- gas-phase dissociative ionization e⁻ + SiCpMe3 → SiCpMe2 + CH3⁺ + 2 e⁻: r2SCAN-D4//ωB97X-D3(BJ) (remark: not checked against measurements) thermochemical onset at 0 K 13.75 eV